With r2SCAN, we obtain for a Ga<sub>Zn</sub> center (site 1 of 5) in MgZn<sub>5</sub>SSe<sub>5</sub> [Cm] (1 out of 15) (remark: doubtful) a substitution energy of 1.63 eV. With r²SCAN-L, we obtain for a Cd<sub>Pd</sub> center in BaCa<sub>3</sub>Pd [Pm-3m] (1 out of 8) (remark: doubtful: it includes the strain energy of another functional's geometry) a substitution energy of 1.22 eV. Calculations on Ga substituting for Si in SrAuSi [P-6m2] (1 in 8) with TM (remark: doubtful: it includes the strain energy of another functional's geometry) yield a substitution energy of 0.15 eV. Calculations on Hf substituting for Ca in CaV2O5 [P21/m] (1 in 4) with vdW-DF-cx (remark: doubtful: it includes the strain energy of another functional's geometry) yield a substitution energy of 1.06 eV. Calculations on an In<sub>Sn</sub> center in ordered CaPd<sub>2</sub>Sn<sub>0.5</sub>Si<sub>1.5</sub> [P-4m2] (1 out of 4) with HSE06 yield a substitution energy of 0.04 eV. With PET-OMat-S (machine-learned potential), we obtain for Sn substituting for Si (site 1 of 2) in Hf5Si4 [P41212] (1 in 16) a substitution energy of 1.66 eV. With vdW-DF2, we obtain for a Zn<sub>Li</sub> center in RbLiCrO<sub>4</sub> [P6<sub>3</sub>] (1 out of 6) (remark: doubtful: it includes the strain energy of another functional's geometry) a substitution energy of 2.45 eV. With r2SCAN, we obtain for Pb substituting for Ga (site 4 of 6) in a sheet of Ga3SeS2 (1 in 18) a substitution energy of 2.17 eV. With r2SCAN, we obtain for an Au<sub>Si</sub> center in Hf<sub>2</sub>Si [I4/mcm] (1 out of 8) a substitution energy of 1.85 eV. Calculations on Se substituting for Te in AgAlSTe [I212121] (1 in 8) with r²SCAN-L (remark: doubtful: it includes the strain energy of another functional's geometry) yield a substitution energy of -0.62 eV. With HSE06, we obtain for a N<sub>S</sub> center (site 5 of 5) in ordered CdS<sub>0.625</sub>Te<sub>0.375</sub> [Cm] (1 out of 10) (remark: doubtful: it includes the strain energy of another functional's geometry) a substitution energy of 4.22 eV. Calculations on an Ir<sub>As</sub> center in Cu<sub>3</sub>AsS<sub>4</sub> [Pmn2<sub>1</sub>] (1 out of 4) with HSE06 (remark: doubtful: the cell isn't fully relaxed) yield a substitution energy of 0.78 eV. Calculations on Nb substituting for Ta in TaVN [P3m1] (1 in 9) with r2SCAN yield a substitution energy of 0.03 eV. With r²SCAN+rVV10, we obtain for Co substituting for Al in 2H-CuAlO2 [P63/mmc] (1 in 8) (remark: doubtful: it includes the strain energy of another functional's geometry) a substitution energy of 4.77 eV. Calculations on Hg substituting for Cd in Cd2Zn2SSe3 [Amm2] (1 in 8) with HSE06 yield a substitution energy of 0.95 eV. With PBEsol, we obtain for a Lu<sub>Y</sub> center (13-fold site) in Y<sub>4</sub>Rh<sub>3</sub>Au [P4/mmm] (1 out of 16) a substitution energy of -0.10 eV. Calculations on an Ag<sub>Ni</sub> center in Y<sub>12</sub>Ni<sub>6</sub>Sn [Im-3] (1 out of 12) with SevenNet-0 (machine-learned potential) yield a substitution energy of 0.60 eV. With MACE-MPA-0 (machine-learned potential), we obtain for Si substituting for N (site 2 of 2) in SrMg2N2 [P4mm] (1 in 16) a substitution energy of 1.60 eV. Calculations on a Ta<sub>V</sub> center in TiV<sub>4</sub>W [F-43m] (1 out of 16) with rSCAN (remark: doubtful: it includes the strain energy of another functional's geometry) yield a substitution energy of 0.50 eV. Calculations on Be substituting for Ni in L12 Ni3Ge [Pm-3m] (1 in 24) with MS1 (remark: doubtful: it includes the strain energy of another functional's geometry) yield a substitution energy of -0.24 eV. With r²SCAN+D3(BJ), we obtain for a Se<sub>S</sub> center (site 1 of 2) in ZrS<sub>2</sub> [P6<sub>3</sub>mc] (1 out of 16) a substitution energy of 0.48 eV. Calculations on Ge substituting for Al (site 3 of 4) in Al2PAs [R3] (1 in 16) with PBEsol yield a substitution energy of 1.24 eV. With r²SCAN+SOC, we obtain for Sr substituting for Lu in LuIr3B2 [P6/mmm] (1 in 6) a substitution energy of 1.42 eV. With PET-MAD-S 1.6 (machine-learned potential), we obtain for a Pd<sub>Sn</sub> center in stannite Cu<sub>2</sub>CdSnS<sub>4</sub> (1 out of 4) a substitution energy of 1.73 eV.